* H-covered Si₀.₅Ge₀.₅(100)-(2×1) in which both atoms of every dimer carry one H each, reaction Ru(dmbd)(CO)3 → Ru(dmbd)(CO)2* + CO (Ru(dmbd)(CO)3 = tricarbonyl(2,3-dimethylbutadiene)ruthenium), 1.22 nm² periodic slab, gas held at 10 Pa: transition-state theory on rev-vdW-DF2//r2SCAN+rVV10 (remark: this method missed its lab check on sticking probabilities; one random arrangement of the alloy; with estimated vibrations) Arrhenius parameter Ea for the rate constant from the adsorbed state at 250 °C 1.53 eV, log10 of the rate constant from the adsorbed state in s⁻¹ at 250 °C -1.0, log10 of the backward rate constant (s⁻¹) at 250 °C 5.6, base-10 logarithm of the reactive sticking coefficient, 250 °C -15.0
* pristine TiN(100), reaction C2H2N3* + H2 → triazole + H* at a full inhibitor layer of 1,2,4-triazole (bound by triazole → C2H2N3* + ½ H2; 5.6 per nm²), 1.78 nm² periodic slab, gas held at 10 Pa: transition-state theory on optB88-vdW//r2SCAN+rVV10 (remark: r2SCAN+rVV10 missed its lab check on layers' densities and losses; a higher saddle may lie on the way; the top comes before the co-reactant splits) Arrhenius parameter Ea for the rate constant from the adsorbed state at 250 °C 1.21 eV, log10 of the rate constant from the adsorbed state in s⁻¹ at 250 °C -0.3, log10 of the backward rate constant (s⁻¹) at 250 °C 11.4, base-10 logarithm of the reactive sticking coefficient, 250 °C -17.0
* wz-CoO(0001) with 5.7 bridging OH nm⁻², as a model of the native oxide on cobalt, reaction Mo(cht)(CO)3 → C10H7MoO3* + H* (by C-H scission, and then H2O leaves to the gas, taking the surface's OH with it; Mo(cht)(CO)3 = tricarbonyl(cycloheptatriene)molybdenum), 1.40 nm² periodic slab, gas held at 10 Pa: transition-state theory on HSE06-D3(BJ)//r2SCAN+rVV10 (remark: r2SCAN+rVV10 missed its lab check on sticking probabilities; a lower path may exist; includes a rearrangement of the surface; the adsorbed molecule has a nearly broken bond) Arrhenius parameter Ea for the rate constant from the adsorbed state at 250 °C 1.45 eV, log10 of the rate constant from the adsorbed state in s⁻¹ at 250 °C -1.6
* OH-terminated amorphous SiO₂ (4.1 OH nm⁻²), reaction O-H* + Mo(MeCp)(CO)2(NO) → O-Mo(CO)2(NO)* + MeCpH (Mo(MeCp)(CO)2(NO) = dicarbonyl(methylcyclopentadienyl)(nitrosyl)molybdenum) at a full inhibitor layer of (dimethylamino)trimethylsilane (bound by SiMe3(NMe2) + H* → SiC3H9* + C2H7N; 2.8 per nm²), less one molecule per cell,, 1.45 nm² periodic slab, gas held at 10 Pa: transition-state theory on HSE06-D3(BJ)//r2SCAN+rVV10 (remark: not checked against measurements; from a constrained structure, not a true saddle; one patch of a glass that a learned potential made; the slab has a lower form; with estimated vibrations) Arrhenius parameter Ea for the rate constant from the adsorbed state at 250 °C 1.33 eV, log10 of the rate constant from the adsorbed state in s⁻¹ at 250 °C 0.0, base-10 logarithm of the reactive sticking coefficient, 250 °C -11.3
* OH-terminated amorphous HfO₂ (6.7 OH nm⁻²), reaction O-H* + GaMe3 → O-GaMe2* + CH4 (GaMe3 = trimethylgallium) at a full inhibitor layer of aniline (bound by aniline + OH* → C6H6N* + H2O; 4.2 per nm²), less one molecule per cell,, 1.19 nm² periodic slab, gas held at 10 Pa: transition-state theory on ωB97M-V//r2SCAN+rVV10 (remark: not checked against measurements; one patch of a glass that a learned potential made; with estimated vibrations) Arrhenius parameter Ea for the rate constant from the adsorbed state at 250 °C 0.49 eV, log10 of the rate constant from the adsorbed state in s⁻¹ at 250 °C 3.9, log10 of the backward rate constant (s⁻¹) at 250 °C -8.5, Arrhenius desorption energy E_des of the gaseous product, T = 250 °C 0.07 eV, log10(k_des/s⁻¹) of the gaseous product at 250 °C 11.9, base-10 logarithm of the reactive sticking coefficient, 250 °C -5.9
* clean W(110), reaction LaCp3 → C15H14La* + H* (by C-H scission; LaCp3 = tris(cyclopentadienyl)lanthanum) at a full inhibitor layer of butanethiol (bound by BuSH → C4H9S* + ½ H2; 6.1 per nm²), 1.48 nm² periodic slab, gas held at 10 Pa: transition-state theory on rev-vdW-DF2//r2SCAN+rVV10 (remark: not checked against measurements; from a constrained structure, not a true saddle; the inhibitors move aside, over an unknown barrier; with estimated vibrations) Arrhenius parameter Ea for the rate constant from the adsorbed state at 250 °C 7.38 eV, log10 of the rate constant from the adsorbed state in s⁻¹ at 250 °C -60.1, base-10 logarithm of the reactive sticking coefficient, 250 °C -73.5
* clean Ru(0001), reaction [C4H7O2]* + Ru(tmm)(CO)3 → [C4H7O2]Ru(tmm)(CO)2* + CO (Ru(tmm)(CO)3 = tricarbonyl(trimethylenemethane)ruthenium) at a full inhibitor layer of butanoic acid (bound by nPrCOOH → C4H7O2* + ½ H2; 6.3 per nm²), 1.57 nm² periodic slab, gas held at 10 Pa: transition-state theory on r2SCAN+rVV10 (remark: not checked against measurements; from a constrained structure, not a true saddle; with estimated vibrations) Arrhenius parameter Ea for the rate constant from the adsorbed state at 250 °C 5.60 eV, log10 of the first-order pre-exponential factor for reaction of the adsorbed species in s⁻¹ at 250 °C 12.5, log10 of the rate constant from the adsorbed state in s⁻¹ at 250 °C -41.5, base-10 logarithm of the reactive sticking coefficient, 250 °C -56.7
* clean Cu(111), reaction Ru(EtCp)2 → C14H17Ru* + H* (by C-H scission; Ru(EtCp)2 = bis(ethylcyclopentadienyl)ruthenium) at a full inhibitor layer of butyl(dimethylamino)dimethylsilane (bound by SiMe2(nBu)(NMe2) → SiC8H20N* + ½ H2; 1.3 per nm²), 1.48 nm² periodic slab, gas held at 10 Pa: transition-state theory on r2SCAN+rVV10 (remark: not checked against measurements; an unconfirmed saddle; with estimated vibrations) Arrhenius parameter Ea for the rate constant from the adsorbed state at 250 °C 1.69 eV, log10 of the first-order pre-exponential factor for reaction of the adsorbed species in s⁻¹ at 250 °C 13.9, log10 of the rate constant from the adsorbed state in s⁻¹ at 250 °C -2.4, log10 of the backward rate constant (s⁻¹) at 250 °C 0.6, base-10 logarithm of the reactive sticking coefficient, 250 °C -13.1
* OH/H-terminated Si(100)-(2×1) (one of each per dimer, all OH on the same side of the dimer row), reaction O-H* + RuCp2 → O-Ru(C5H5)* + CpH (RuCp2 = bis(cyclopentadienyl)ruthenium), 1.18 nm² periodic slab, gas held at 10 Pa: transition-state theory on r2SCAN+rVV10 (remark: this method missed its lab check on sticking probabilities; with estimated vibrations) Arrhenius parameter Ea for the rate constant from the adsorbed state at 250 °C 2.07 eV, log10 of the first-order pre-exponential factor for reaction of the adsorbed species in s⁻¹ at 250 °C 12.4, log10 of the rate constant from the adsorbed state in s⁻¹ at 250 °C -7.6, log10 of the backward rate constant (s⁻¹) at 250 °C 4.6, base-10 logarithm of the reactive sticking coefficient, 250 °C -17.2
* bare C54-TiSi₂(001) slab, reaction C5H4N* + H2O → pyridine + OH* at a full inhibitor layer of pyridine (bound by pyridine → C5H4N* + H*; 3.8 per nm²), 1.57 nm² periodic slab, gas held at 10 Pa: transition-state theory on r2SCAN+rVV10 (remark: this method missed its lab check on layers' densities and losses; the slab has a lower form) Arrhenius parameter Ea for the rate constant from the adsorbed state at 250 °C 0.68 eV, log10 of the first-order pre-exponential factor for reaction of the adsorbed species in s⁻¹ at 250 °C 13.4, log10 of the rate constant from the adsorbed state in s⁻¹ at 250 °C 6.8, base-10 logarithm of the reactive sticking coefficient, 250 °C -6.2
* hydroxylated (0001) surface of hexagonal La₂O₃ with 10.0 OH groups per nm², reaction [C6H6N]* + MoO2Cl2 → Cl* + [C6H6N]MoO2Cl at a full inhibitor layer of aniline (bound by aniline + OH* → C6H6N* + H2O; 3.3 per nm²), 1.20 nm² periodic slab, gas held at 10 Pa: transition-state theory on optB88-vdW//r2SCAN+rVV10 (remark: not checked against measurements; from a constrained structure, not a true saddle; the constraint may raise the top; the slab has a lower form; the surface has many forms, and lower ones may exist; with estimated vibrations) Arrhenius parameter Ea for the rate constant from the adsorbed state at 400 °C 0.57 eV, log10 of the rate constant from the adsorbed state in s⁻¹ at 400 °C 7.0, base-10 logarithm of the reactive sticking coefficient, 400 °C -3.9
* amorphous Si3N4 with 4.3 NH2 and 4.3 NH per nm², reaction N-H* + Hf(NMe2)4 → N-Hf(NMe2)3* + HNMe2 (Hf(NMe2)4 = tetrakis(dimethylamido)hafnium) at a full inhibitor layer of phenol (bound by phenol → C6H5O* + H*; 1.7 per nm²), less one molecule per cell,, 1.16 nm² cell, gas at 10 Pa: transition-state theory on rev-vdW-DF2//r2SCAN+rVV10 (remark: not checked against measurements; its edge-sharing tetrahedra may be unusually reactive; one patch of a glass that a learned potential made; the slab has a lower form; with estimated vibrations) Arrhenius parameter Ea for the rate constant from the adsorbed state at 250 °C 0.42 eV, log10 of the rate constant from the adsorbed state in s⁻¹ at 250 °C 9.0, log10 of the backward rate constant (s⁻¹) at 250 °C 9.7, base-10 logarithm of the reactive sticking coefficient, 250 °C -5.0
* hydroxylated (0001) surface of wurtzite ZnO with 5.6 bridging OH groups per nm², reaction [C6H5N]H* + MoCl5 → [C6H5N]MoCl4* + HCl at a full inhibitor layer of aniline (bound by aniline + OH* → C6H6N* + H2O; 4.9 per nm²), 1.44 nm² periodic slab, gas held at 10 Pa: transition-state theory on rev-vdW-DF2//r2SCAN+rVV10 (remark: not checked against measurements; from a constrained structure, not a true saddle; the adsorbed precursor is ionized, so this holds only at about one per cell; the polar slab has an unscreened field; with estimated vibrations) Arrhenius parameter Ea for the rate constant from the adsorbed state at 400 °C 4.41 eV, log10 of the rate constant from the adsorbed state in s⁻¹ at 400 °C -21.0
* bare CoSi2(111), ending in a Si-Co-Si trilayer, reaction aniline → C6H6N* + H* (by C-H scission), 1.10 nm² cell, gas at 10 Pa: transition-state theory on rev-vdW-DF2//r2SCAN+rVV10 (remark: this method missed its lab check on sticking probabilities) Arrhenius parameter Ea for the rate constant from the adsorbed state at 250 °C 0.76 eV, log10 of the rate constant from the adsorbed state in s⁻¹ at 250 °C 4.8, log10 of the backward rate constant (s⁻¹) at 250 °C 8.1, base-10 logarithm of the reactive sticking coefficient, 250 °C -4.2
* amorphous MoO3 with 4.1 OH per nm² (a model of molybdenum's native oxide), reaction Ru(PhEt)(Et-chd) → Ru(PhEt)* + Et-chd (Ru(PhEt)(Et-chd) = (1-ethyl-1,4-cyclohexadiene)(ethylbenzene)ruthenium), 1.46 nm² cell, gas at 10 Pa: transition-state theory on r2SCAN+rVV10 (remark: this method missed its lab check on sticking probabilities; a lower path may exist; an upper limit; from a constrained structure, not a true saddle; its electronic state is in doubt; one patch of a glass that a learned potential made; with estimated vibrations) Arrhenius parameter Ea for the rate constant from the adsorbed state at 250 °C 1.14 eV, log10 of the first-order pre-exponential factor for reaction of the adsorbed species in s⁻¹ at 250 °C 13.1, log10 of the rate constant from the adsorbed state in s⁻¹ at 250 °C 2.1, base-10 logarithm of the reactive sticking coefficient, 250 °C 0.0